First-principles data

Crystal, Space group, System, Theory, Remark, Result
hexagonal YHBrI, "P63mc, no. 186", "atomically thin sheet, thickness of 2 layers", DFT-LDA, doubtful, ionization potential 6.02 eV
Ti2NiPtAl10, I4/mmm, -, PET-OMat-S (machine-learned potential), -, formation energy -0.48 eV per atom
tetragonal Cu8Ge, "I4/mmm, no. 139", -, PET-OMat-S (machine-learned potential), without LO-TO splitting, highest zone-center phonon frequency 206 cm⁻¹
monoclinic SrAl2O4, "C2, no. 5", -, GGA-PBEsol, -, bulk modulus 80 GPa
Ti3InS6, P-3m1, "neutral S interstitial, 30-atom cell", r²SCAN, "doubtful: the cells may differ in a second way, such as a distortion that only some of them made, so their differences needn't come from the stated change", density of states within about 0.4 eV of the Fermi level 0.349 states/eV per atom
tetragonal GaGe2Sb, "I-42d, no. 122", "neutral Ga_Ge center, supercell size: 32 atoms", r²SCAN, -, density of states within about 0.4 eV of the Fermi level 0.126 states/eV per atom
åkermanite-type Sr2CuSi2O7, -, "N_O center (site 1 of 3), 7.14% N-doped", TPSSh, -, calculated gap between filled and empty levels 1.355 eV; net spin moment of the cell 3 μB; largest spin moment on one atom 0.726 μB
orthorhombic V4MoCr3, "Pmmm, no. 47", "Co_Cr center (14-fold site), site fraction 1/12", HSE, -, density of states within about 0.4 eV of the Fermi level 0.587 states/eV per atom
Sr4Pd2Au, R-3m, -, GGA-PBEsol, -, density of states within about 0.4 eV of the Fermi level 0.558 states/eV per atom
In8P5As3, Cm, "Fe substituting for In (site 5 of 6), 1 in 16", r²SCAN, -, net spin moment of the cell 5 μB; largest spin moment on one atom 3.601 μB
Y3IrO7, C2221, -, mBEEF, not the ground state, density of states within about 0.4 eV of the Fermi level 0.223 states/eV per atom; spin polarisation near the Fermi level -40.05 %; largest spin moment on one atom 1.204 μB
orthorhombic NbW3S6Se2, "Imm2, no. 44", "Sb_Se center, site fraction 1/4", HSE06+D3(BJ), -, substitution energy 2.32 eV